Calculated properties

rock-salt ScS [Fm-3m], Mn substituting for Sc, 1 in 16; PET-OMat-S (machine-learned potential); substitutional energy: 2.65 eV
Hf3Ti3C2N4 [P4mm], selenium atom occupying a nitrogen lattice site (site 3 of 4), site fraction 1/16; SevenNet-0 (machine-learned potential); substitutional energy: 3.70 eV
TiNiAg intermetallic [I4mm], (1 1 0)-oriented surface, 11.2 Å thick film; LDA; workfunction: 4.40 eV
MgCd3STe3 [R3m], (11-20) surface, 8.9 Å film; r²SCAN; surface formation energy: 0.27 J/m2
SrMg2WN4 [Pmn21], neutral N vacancy (3-fold site), 32-atom cell, from the pure elements; LDA (remark: doubtful: it includes the strain energy of another functional's geometry); formation energy E_f: 4.72 eV
Sc2PdAu intermetallic [P4/mmm], neutral antisite gold on the scandium sublattice, 32-atom simulation cell; r²SCAN; average DOS within approximately ±0.4 eV of the Fermi level: 0.636 states/eV per atom
TiVRuSn [F-43m], (110) surface, 4.4 Å film; MACE-MPA-0 (machine-learned potential); surface formation energy: 1.57 J/m2
BaCuSi [P-6m2]; GGA-PBEsol; atomic volume: 24.1 Å^3/atom
francium magnesium hydride (Fr2MgH4) [I4/mmm], neutral interstitial hydrogen, 35-atom simulation cell; r²SCAN; largest displacement magnitude among host-lattice atoms: 0.103 angstrom
ordered ZnS0.125Se0.875 [P3m1], neutral vacant selenium site (site 5 of 7), 48-atom host supercell, chemical potentials taken from the elemental phases; HSE (remark: doubtful: it includes the strain energy of another functional's geometry); formation energy E_f: 3.78 eV
Sc5PdGa4 [P4/mmm], (110) surface, 7.0 Å film; WC; workfunction: 3.62 eV
In3Ga2PSb4 [Imm2], (1 0 0)-oriented surface, 8.8 Å thick film; TASK; E_vac − E_VBM: 4.67 eV
hexagonal YGaO3 [P6_3cm], cadmium atom occupying an yttrium lattice site (site 1 of 2), site fraction 1/6; GGA-PBEsol; computed largest eigenvalue gap in the neighborhood of the Fermi level: 2.597 eV; computed HOMO-LUMO gap: 0.000 eV
Fe5Pt2PdNi2 intermetallic [P4/mmm], (1 1 0)-oriented surface, 7.4 Å thick film; r²SCAN; average DOS within approximately ±0.2 eV of the Fermi level: 0.751 states/eV per atom; electron spin polarization in an energy window around E_F: -64.87 %; highest spin moment of any atom: 3.378 μB
Pd5Au4Ag2 intermetallic [P-1], lithium atom occupying a silver lattice site, site fraction 1/6; LDA; average DOS within approximately ±0.4 eV of the Fermi level: 0.659 states/eV per atom
delta′-NbN, selenium atom occupying a nitrogen lattice site, site fraction 1/18; r2SCAN+D3(BJ); average DOS within approximately ±0.4 eV of the Fermi level: 0.201 states/eV per atom
rock-salt PbSe [Fm-3m], Pt substituting for Pb, 1 in 16; r²SCAN (remark: doubtful); average distance from the impurity site to the 6 nearest atoms: 2.704 angstrom
ordered W0.5Mo0.5Al [P4mm], neutral vacant molybdenum site, 32-atom host supercell, chemical potentials taken from the elemental phases; MS0 (remark: doubtful: it includes the strain energy of another functional's geometry); formation energy E_f: 3.37 eV
CaYPd4Ga2 intermetallic [P-6m2], neutral vacant gallium site, 32-atom simulation cell; GGA-PBEsol; average DOS within approximately ±0.4 eV of the Fermi level: 0.482 states/eV per atom
niobium copper gallium carbide (Nb4CuGaC2) [P-6m2], (11-20)-oriented surface, 6.2 Å thick film; r²SCAN; average DOS within approximately ±0.2 eV of the Fermi level: 0.579 states/eV per atom
Ta3CuAu2Zn6 intermetallic [Cmmm]; r²SCAN; transverse wave speed c_T in a polycrystalline solid: 2.133 km s⁻¹; Debye temperature (elastic): 287.5 K
double perovskite La2ZnIrO6, (0 1 0)-oriented surface, 11.5 Å thick film; HSE; mean NN distance: 2.062 angstrom; distance between the top and bottom atomic planes of the slab: 10.59 angstrom; shortest interatomic distance: 1.912 angstrom
cubic AlSb, mercury atom occupying an aluminum lattice site, site fraction 1/27; r2SCAN+rVV10; computed largest eigenvalue gap in the neighborhood of the Fermi level: 1.300 eV; computed HOMO-LUMO gap: 0.000 eV [observed: undoped AlSb (F-43m): band gap = 1.6 eV (300 K)]
beryllium gallium aluminum telluride (BeGaAlTe4) [I-4], neutral vacant tellurium site, 35-atom host supercell, chemical potentials taken from the elemental phases; GGA-PBEsol; formation energy E_f: 2.27 eV